Simulation summary

formula & symmetry & case & functional & Drude plasma frequency [eV] \\
\hline
Ni$_6$AlSi & P4/mmm & - & r2SCAN, from the optical spectrum & 2.91 \\
K$_2$Sb$_3$Te$_6$ & C2/m & wavelength: 633, thickness: 10 & r2SCAN+rVV10, from the optical spectrum & 1.99 \\
Fe$_5$Ni$_3$ & P4/mmm & - & r2SCAN, from the optical spectrum & 6.73 \\
Fe$_7$Ni$_5$ & P4/mmm & - & r2SCAN, from the optical spectrum & 6.76 \\